Simulation summary

With PET-OMat-S (machine-learned potential), we obtain for Mg3ZnSe4 (R-3m) (at 10 GPa) a mean atomic volume of 18 Å^3/atom.
Calculations on Zn2Cd4Te5Se (Cm) with PET-MAD-S 1.6 (machine-learned potential) yield a mean atomic volume of 32 Å^3/atom.